Simulation summary

crystal & space group & method & calculated density [g cm⁻³] \\
\hline
SbOF & R3 & PBE+D3 & 4.39 \\